First-principles data

inverse spinel Al2NiO4 (space group Imma) was studied in r2SCAN+U and HSE06, where its frequency of the most intense IR-active phonon equals 439 cm-1, its integrated IR intensity (strongest peak) equals 876 km/mol, its ΣI_IR equals 4897 km/mol and its highest infrared-active longitudinal optical mode frequency equals 870 cm-1.
Within DFT (r2SCAN), tetragonal Bi2Pd4Zr3Sb2 (space group I-42m) is found to have a frequency of the most intense IR-active phonon of 190 cm-1, an integrated IR intensity (strongest peak) of 515 km/mol, a ΣI_IR of 1582 km/mol and a highest infrared-active longitudinal optical mode frequency of 213 cm-1.
orthorhombic AlSrH5 (space group Pbcm) was studied in DFT (r2SCAN), where its frequency of the most intense IR-active phonon equals 716 cm-1, its integrated IR intensity (strongest peak) equals 2394 km/mol, its ΣI_IR equals 13600 km/mol and its highest infrared-active longitudinal optical mode frequency equals 1821 cm-1.
Within DFT (r2SCAN), scheelite LuLiF4 is found to have a frequency of the most intense IR-active phonon of 459 cm-1, an integrated IR intensity (strongest peak) of 550 km/mol, a ΣI_IR of 1613 km/mol and a highest infrared-active longitudinal optical mode frequency of 585 cm-1.
cubic RhThSb (space group F-43m) was studied in r2SCAN+rVV10 and r2SCAN, where its frequency of the most intense IR-active phonon equals 121 cm-1, its integrated IR intensity (strongest peak) equals 382 km/mol, its ΣI_IR equals 522 km/mol and its highest infrared-active longitudinal optical mode frequency equals 162 cm-1.
Within DFT (r2SCAN), orthorhombic Mg2PO4Cl (space group Pna2_1) is found to have a frequency of the most intense IR-active phonon of 1052 cm-1, an integrated IR intensity (strongest peak) of 763 km/mol, a ΣI_IR of 4435 km/mol and a highest infrared-active longitudinal optical mode frequency of 1136 cm-1.
CaMg3(CO3)4 (space group R32) was studied in DFT (r2SCAN), where its frequency of the most intense IR-active phonon equals 1451 cm-1, its integrated IR intensity (strongest peak) equals 7478 km/mol, its ΣI_IR equals 14495 km/mol and its highest infrared-active longitudinal optical mode frequency equals 1622 cm-1.
monoclinic InNaP2O7 (space group P2_1/c) was studied in DFT (r2SCAN), where its frequency of the most intense IR-active phonon equals 1112 cm-1, its integrated IR intensity (strongest peak) equals 1392 km/mol, its ΣI_IR equals 7226 km/mol and its highest infrared-active longitudinal optical mode frequency equals 1268 cm-1.
Within DFT (r2SCAN), trigonal Mg4Sb2O9 (space group P-3c1) is found to have a frequency of the most intense IR-active phonon of 306 cm-1, an integrated IR intensity (strongest peak) of 1654 km/mol, a ΣI_IR of 9320 km/mol and a highest infrared-active longitudinal optical mode frequency of 752 cm-1.
monoclinic Sb2Te5 (space group C2/m) was studied in r2SCAN+rVV10 and r2SCAN, where its frequency of the most intense IR-active phonon equals 78 cm-1, its integrated IR intensity (strongest peak) equals 947 km/mol, its ΣI_IR equals 2240 km/mol and its highest infrared-active longitudinal optical mode frequency equals 185 cm-1.
Within DFT (r2SCAN), HfNb3O6 (space group R-3) is found to have a frequency of the most intense IR-active phonon of 657 cm-1, an integrated IR intensity (strongest peak) of 4322 km/mol, a ΣI_IR of 11314 km/mol and a highest infrared-active longitudinal optical mode frequency of 777 cm-1.
monoclinic ThTe2O6 (space group P2_1/c) was studied in DFT (r2SCAN), where its frequency of the most intense IR-active phonon equals 608 cm-1, its integrated IR intensity (strongest peak) equals 1382 km/mol, its ΣI_IR equals 7780 km/mol and its highest infrared-active longitudinal optical mode frequency equals 802 cm-1.
Within r2SCAN+rVV10 and r2SCAN, tetragonal AgErTe2 (space group P-42_1m) is found to have a frequency of the most intense IR-active phonon of 114 cm-1, an integrated IR intensity (strongest peak) of 238 km/mol, a ΣI_IR of 707 km/mol and a highest infrared-active longitudinal optical mode frequency of 168 cm-1.
Within DFT (r2SCAN), double perovskite ScNaCs2F6 is found to have a frequency of the most intense IR-active phonon of 437 cm-1, an integrated IR intensity (strongest peak) of 1371 km/mol, a ΣI_IR of 2408 km/mol and a highest infrared-active longitudinal optical mode frequency of 514 cm-1.
monoclinic Ca3Cu3As4O16 (space group P2_1/c) was studied in r2SCAN and HSE06, where its frequency of the most intense IR-active phonon equals 792 cm-1, its integrated IR intensity (strongest peak) equals 964 km/mol, its ΣI_IR equals 14082 km/mol and its highest infrared-active longitudinal optical mode frequency equals 936 cm-1.
cubic perovskite CaCsH3 was studied in DFT (r2SCAN), where its frequency of the most intense IR-active phonon equals 514 cm-1, its integrated IR intensity (strongest peak) equals 6511 km/mol, its ΣI_IR equals 9362 km/mol and its highest infrared-active longitudinal optical mode frequency equals 1121 cm-1.